We ran r²SCAN on the (20-1) surface plane of La2O5Si (C2/c, No. 15) (outermost layer a half layer of O, subsurface O) and found that its outward relaxation of surface O atoms relative to the slab center is -0.48 Å.